First-principles data

crystal; system; method; remark; thermochemical threshold energy at 0 K [eV]
gas-phase dissociative ionization e⁻ + Ru(allyl)I(CO) → Ru(allyl)I + CO⁺ + 2 e⁻; -; B2GP-PLYP-D3(BJ)//ωB97X-D3(BJ); not checked against measurements; 16.45
gas-phase electron-impact dissociative ionization PCl2(NCO) + e⁻ → Cl⁺ + PCl(NCO) + 2e⁻; -; r²SCAN-D4//ωB97X-D3(BJ); not checked against measurements; 16.27
OH⁻ formation from gaseous HfF(OH)3 by electron-induced ion-pair dissociation, leaving HfF(OH)2⁺; -; r²SCAN-D4//ωB97X-D3(BJ); not checked against measurements; 10.88
gas-phase ion-pair formation e⁻ + GaCl(NEtMe) → Ga(NEtMe)⁺ + Cl⁻ + e⁻; -; CCSD(T)//ωB97X-D3(BJ); not checked against measurements; 6.36
dissociative electron attachment to gas-phase BHBr yielding Br⁻ and BH; -; ωB97M-V//ωB97X-D3(BJ); not checked against measurements; 0.28
gas-phase dissociative ionization e⁻ + SnH(NMe2) → SnH⁺ + NMe2 + 2 e⁻; -; B2GP-PLYP-D3(BJ)//ωB97X-D3(BJ); not checked against measurements; 10.05
the gas-phase dissociative ionization e⁻ + GeF2I2 → GeFI2 + F⁺ + 2 e⁻; -; ωB97M-V//ωB97X-D3(BJ); not checked against measurements; 22.35
reaction MoCl3Br2(g) + e⁻ → MoCl3Br⁺(g) + Br(g) + 2e⁻; -; PBE0-D3(BJ)//ωB97X-D3(BJ); not checked against measurements; 9.96
dipolar dissociation (DD) channel e⁻ + RhI2 → I⁻ + [RhI]⁺ + e⁻ (gas phase); -; ωB97M-V//ωB97X-D3(BJ); "not checked against measurements; a ground state's spin is unsure"; 7.11
gas-phase ion-pair formation e⁻ + CH2NHMe → CH3NHCH⁺ + H⁻ + e⁻; parent molecule: methylaminomethyl radical; PBE0-D3(BJ)//ωB97X-D3(BJ); not checked against measurements; 10.23
dissociative attachment process e + MoCl3Br2 → Cl + MoCl2Br2⁻ in the gas phase; -; ωB97M-V//ωB97X-D3(BJ); not checked against measurements; -1.33
the gas-phase dissociative ionization e⁻ + Ir(OAc) → Ir⁺ + OAc + 2 e⁻; -; r²SCAN-D4//ωB97X-D3(BJ); "not checked against measurements; a ground state's spin is unsure"; 11.82